[r2SCAN] LiSr2NH2 (001) surface [Pnma], outermost layer H (out of LiH), subsurface Li (out of LiH) and Sr, from the bulk band edges: ionization energy = 4.01 eV
[HSE06] BaIn2As2 [P2/m], (210) surface, ending in In over 2 In, from the bulk band edges: ionization energy = 3.60 eV
[HSE06] Ba(NO3)Cl (001) surface [Pnma], outermost layer O, subsurface N, from the bulk band edges: ionization energy = 7.77 eV
[r2SCAN+rVV10] BaSn2S4 (101) surface [Pnma], outermost layer half a layer of Sn, subsurface 2 S, from the bulk band edges: ionization energy = 4.84 eV
[HSE06] stannous sulfate (SnSO4) [Pnma], (100) surface, outermost layer O (out of SO), subsurface S (out of SO) and 2 O, from the bulk band edges: ionization energy = 8.75 eV
[HSE06] BaGdAuSe3 (010) surface [Cmcm], outermost layer half a layer of Ba, subsurface 2 Se, from the bulk band edges: ionization energy = 2.90 eV
[HSE06] Cu2InAlSe3S (100) surface [P1], outermost layer Se, subsurface In, Se and Al, from the bulk band edges: ionization energy = 5.83 eV
[HSE06] Ag2ScGaSe4 (110) surface [I-4], outermost layer AgGaSe2, subsurface Se, from the bulk band edges: ionization energy = 6.59 eV